First-principles data

monoclinic HfO2 in P21/c, Al on Hf's site next to Nb on Hf's site, charge -1, spin 1/2, about C1 symmetry, nucleus: Hf with 7 O at 2.03 to 2.25 Å, 3.38 Å from the atom with the most spin by PBEsol on HSE06 geometries => atomic spin population (Voronoi partitioning) 0.007 electrons
hexagonal cobalt in P6$_{3}$/mmc, C interstitial at the 1/3⟨11-20⟩{1-100} edge dislocation, 1/3⟨11-20⟩(1-100) slip system, line direction ξ = [0001], 1 defect per 8.2 Å of line length by r²SCAN on RPBE geometries (remark: this method missed its lab check in other metals; this method wrongly puts fcc cobalt below hcp) => binding energy to the dislocation (positive = attractive) 0.65 eV
gallium nitride, substitutional iridium on the gallium site, charge -1, spin 3/2, about C3v symmetry, nucleus: Ir with 4 N at 2.11 to 2.14 Å, part of the defect and with the most spin by DFT-HSE06 => atomic spin population (Voronoi partitioning) 2.014 electrons, s contribution to the site's PAW-sphere spin magnetisation 0.100 electrons, p-projected spin magnetization within the atom's PAW sphere 0.044 electrons, atomic d spin population ρ$_{d}$ (PAW sphere) 1.694 electrons, atomic f spin population ρ$_{f}$ (PAW sphere) 0.001 electrons
amorphous phase of In-Ga-Zn-O with 1:2:1 cation stoichiometry, In atom (bonded to 6 O at 2.10 to 2.39 Å), pristine, quenched model 8 by LAK on r²SCAN geometries (remark: such values missed their lab check, which had only other elements; a learned potential made the glass) => nuclear quadrupole interaction constant C_Q(¹¹⁵In) -116 MHz
vacuum-separated HfO$_{2}$ (001) slab containing 6 cation layers and constructed from the monoclinic structure (space group P21/c), 2x1 cell, bare film, Dy-doped at 2 Hf sites with 1 O vacancy, cell area 53 Å², dopants in the 2nd cation layer by r²SCAN+rVV10 (remark: not checked against measurements; includes a lasting rearrangement of the host) => mean CN_eff(Dy) 6.2, average bond length around dysprosium 2.266 Å, average Bader charge of Dy 2.08 e, Dy–Dy nearest-neighbour separation 3.44 Å, minimum distance between Dy and the oxygen vacancy 2.74 Å, mean bond-vector change far from the dopant atoms 0.06 Å
Pt(111) (clean surface), surface Pt atom (bonded to 9 Pt, and to C of the adsorbate; 0.2 Å above the adsorbate-free surface's top heavy atom) beside the adsorbed product of the step InMe3 → InMe2* + Me*, adsorbed at an areal density of 0.94/nm² by r²SCAN+rVV10 (remark: the program warned about the relaxation's electronic state; the product may have lower forms) => shortest Pt–Pt bond length 2.77 Å, longest Pt–Pt bond 2.93 Å, Pt–C bond length to the adsorbate 2.05 Å
(101) face of α-cristobalite (SiO$_{2}$) bearing 4.9 single silanols (≡Si–OH) per square nanometre, reaction O-H* + O-AlMe2* → (O)2AlMe* + CH4 (later ligand exchange; following O-H* + AlMe3 → O-AlMe2* + CH4; the grafted Al is bonded to one O and one OH of the surface), computational cell spanning 1.63 nm^2 by transition-state theory on HSE06-D3(BJ)//r²SCAN+rVV10 with a ωB97M-V cluster correction (remark: r2SCAN+rVV10 missed its lab check on barriers) => common logarithm of the barrier-crossing rate coefficient in s⁻¹ at 100 °C 5.1, common logarithm of the barrier-crossing rate coefficient in s⁻¹ at 200 °C 6.9, common logarithm of the barrier-crossing rate coefficient in s⁻¹ at 300 °C 8.0, common logarithm of the barrier-crossing rate coefficient in s⁻¹ at 400 °C 8.8
4H-silicon carbide, phosphorus–titanium defect pair (P$_{\mathrm{Si}}$–Ti$_{\mathrm{Si}}$), lowest-energy configuration for each charge state by DFT-HSE06 (remark: not checked against measurements) => CTL (+1/0) referenced to the valence band edge, cell volume changed hydrostatically by -1.5% 2.486 eV, CTL (+1/0) referenced to the valence band edge, cell volume changed hydrostatically by +1.5% 2.398 eV, CTL (+1/0) referenced to the valence band edge, -2% in-plane biaxial strain on (001) 2.489 eV, CTL (+1/0) referenced to the valence band edge, +2% in-plane biaxial strain on (001) 2.225 eV, (+1/0) charge transition level above the VBM at -1% strain under uniaxial stress along [100], most favorable defect orientation 2.390 eV, (+1/0) charge transition level above the VBM at +1% strain under uniaxial stress along [100], most favorable defect orientation 2.367 eV
HCOOH* dissociation into HCOO* + H* on the Mo(110) surface at an acac coverage of 2.3 nm⁻², 1.75 nm² cell, acac: acetylacetonate by harmonic transition-state theory on r²SCAN+rVV10//rev-vdW-DF2 (remark: the same calculation in rev-vdW-DF2 missed its lab check on clean surfaces' barriers; the layer has a lower arrangement that the search missed) => log10(k$_{1}$/s⁻¹), forward step, T = 200 °C 12.7, log10(k$_{1}$/s⁻¹), forward step, T = 300 °C 12.8, log10(k$_{1}$/s⁻¹), forward step, T = 400 °C 12.8, log10 of the backward rate constant in site⁻¹ s⁻¹ at 300 °C and unit coverages -1.1
a-Ga$_{2}$O$_{3}$, Ga atom (bonded to 5 O; 3.94 Å from the defect) at an O vacancy holding one H (charge +1; as H on metal; the missing O was bonded to 3 Ga; nearest metals Ga at 1.9 Å, Ga at 2.0 Å, Ga at 2.4 Å, Ga at 2.8 Å and Ga at 3.6 Å) by HSE06 on r²SCAN geometries (remark: such values missed their lab check; a learned potential made the glass) => ⁷¹Ga quadrupole coupling C_Q (eQV_zz/h) 13.8 MHz
rutile TiO$_{2}$ with 1 Ti replaced by Mg and 1 oxygen vacancy in a supercell of 8 formula units, lowest-energy configuration found, (110) film coherently strained to SnO$_{2}$, space group P1 by DFT (LDA) (remark: not checked against measurements; for one orientation of the dopants; the film keeps a shear from its dopants' order) => basal-parameter misfit strain imposed on the film plane (+ tensile, − compressive) 3.50 %, in-plane misfit strain from the c lattice constant (tensile positive) 8.13 %
zinc-blende-type ZnO alloyed with Li and Sc at cation fractions of 8.33% and 8.33%, respectively, zero pressure, one Zn$_{40}$Li$_{4}$Sc$_{4}$O$_{48}$ SQS by r²SCAN+rVV10 (remark: not checked against measurements) => cell length a 4.548 Å